HSE06 on r2SCAN geometries gives the nearest metal to an H on metal at an O vacancy holding two H (charge 0) in amorphous phase of In-Ga-Zn-O with 3:2:1 cation stoichiometry (remark: such values missed their lab check, which had only other elements; a learned potential made the glass) an unsigned ¹¹⁵In QCC (C_Q), avg. of 6 In sites of 308 MHz, a minimum magnitude of the ¹¹⁵In quadrupolar coupling constant C_Q over 6 In sites of 107 MHz, a maximum magnitude of the ¹¹⁵In quadrupolar coupling constant C_Q over 6 In sites of 462 MHz and a 1σ variation over 6 In sites in the unsigned ¹¹⁵In NMR quadrupolar coupling C_Q of 141 MHz. HSE06 on r2SCAN geometries predicts that a metal with a share of the trapped electrons at an O vacancy (charge 0) in amorphous phase of In-Ga-Zn-O with 10:1:1 cation stoichiometry (remark: such values missed their lab check, which had only other elements; a learned potential made the glass; some sites may ionize in a larger cell; some sites include a lasting rearrangement of the glass) has an unsigned ¹¹⁵In QCC (C_Q), avg. of 42 In sites of 210 MHz, a minimum magnitude of the ¹¹⁵In quadrupolar coupling constant C_Q over 42 In sites of 66 MHz, a maximum magnitude of the ¹¹⁵In quadrupolar coupling constant C_Q over 42 In sites of 371 MHz, a 1σ variation over 42 In sites in the unsigned ¹¹⁵In NMR quadrupolar coupling C_Q of 81 MHz, a mean absolute nuclear quadrupole coupling constant C_Q of indium-115 across the 7 sites with 3 bonded oxygen neighbours of 289 MHz and a mean absolute nuclear quadrupole coupling constant C_Q of indium-115 across the 24 sites with 4 bonded oxygen neighbours of 200 MHz. LAK on r2SCAN geometries predicts that the nearest metal to an H on metal at interstitial H (charge -1) in amorphous phase of In-Ga-Zn-O with 4:1:1 cation stoichiometry (remark: such values missed their lab check, which had only other elements; a learned potential made the glass; some sites aren't minima in HSE06; some sites include a lasting rearrangement of the glass; most sites probably have a lower form) has an unsigned ¹¹⁵In QCC (C_Q), avg. of 15 In sites of 253 MHz, a minimum magnitude of the ¹¹⁵In quadrupolar coupling constant C_Q over 15 In sites of 166 MHz, a maximum magnitude of the ¹¹⁵In quadrupolar coupling constant C_Q over 15 In sites of 376 MHz, a 1σ variation over 15 In sites in the unsigned ¹¹⁵In NMR quadrupolar coupling C_Q of 65 MHz and an average absolute quadrupolar coupling constant C_Q of In-115, 9 sites bonded to 4 O and 1 H of 238 MHz.